DFT results

At the r2SCAN level, C on Si's site with added H near the interface of nitrided SiO2 on the polar faces of 4H-SiC (nitrided SiO$_{2}$/4H-SiC interface 1 (Si face, (0001)), 5.8 Å into the 4H-SiC) (remark: one site in one model; not checked against measurements) shows an energy required to remove the H atom to a free neutral atom at fixed defect charge +1 of 3.55 eV, an energy required to remove the H atom to a free neutral atom at fixed defect charge 0 of 2.19 eV, an energy required to remove the H atom to a free neutral atom at fixed defect charge -1 of 2.81 eV, an E$_{bind}$ relative to an isolated H atom (Fermi energy at the 4H-SiC VBM, positive for exothermic binding) of 3.27 eV, a BE w.r.t. free H atom (positive = bound, midgap E$_{F}$ in 4H-SiC) of 2.19 eV and a BE w.r.t. free H atom (positive = bound, E$_{F}$ at 4H-SiC CB edge) of 2.46 eV.